{"compound": "AgPdSrAs2", "space_group": "#129", "system": "(100) surface, 8.8 Å film", "method": "DFT-HSE06", "theoretical energy band gap [eV]": 0.00}
{"compound": "IrMgRbCl6", "space_group": "#149", "method": "DFT (LDA)", "theoretical energy band gap [eV]": 2.08}
{"compound": "ZnMgSr4Sb2As2", "space_group": "#8", "method": "DFT-HSE06", "theoretical energy band gap [eV]": 1.04}
{"compound": "Fe3Co2", "space_group": "I4/mmm", "method": "DFT-HSE06", "theoretical energy band gap [eV]": 0.00}
{"compound": "Au3BaGe", "space_group": "#107", "method": "DFT-PBEsol", "theoretical energy band gap [eV]": 0.00}
{"compound": "RuHf2", "space_group": "#123", "method": "optPBE-vdW", "theoretical energy band gap [eV]": 0.00}
{"compound": "RhZnSb", "space_group": "F-43m", "method": "DFT-HSE06", "theoretical energy band gap [eV]": 0.00}
{"compound": "WZn2MgN4", "space_group": "#121", "system": "(100) surface, 9.4 Å film", "method": "DFT-HSE06", "theoretical energy band gap [eV]": 1.29}
{"compound": "CuSnBiTe3", "space_group": "P21/m", "method": "r²SCAN+SOC", "theoretical energy band gap [eV]": 0.00}
{"compound": "Sn5Mg3O8", "space_group": "#35", "system": "2D form, 2 layers", "method": "rev-vdW-DF2", "theoretical energy band gap [eV]": 1.34}
{"compound": "Sn4ZnNi2", "space_group": "#12", "method": "DFT-HSE06", "theoretical energy band gap [eV]": 0.00}
{"compound": "SnIn2Rh2", "space_group": "#127", "system": "(100) surface, 3.5 Å film", "method": "DFT-PBEsol", "theoretical energy band gap [eV]": 0.00}
{"compound": "Be2MgN2", "space_group": "#164", "method": "DFT-HSE06", "theoretical energy band gap [eV]": 5.43}
{"compound": "AlZnLa", "space_group": "#44", "system": "(100) surface, 4.6 Å film", "method": "HSEsol+SOC", "theoretical energy band gap [eV]": 0.00}
{"compound": "La5As4Bi", "space_group": "#139", "system": "(110) surface, 6.2 Å film", "method": "HSE12s", "theoretical energy band gap [eV]": 0.22}
{"compound": "NiRuMo2", "space_group": "#139", "method": "DFT (LDA)", "theoretical energy band gap [eV]": 0.00}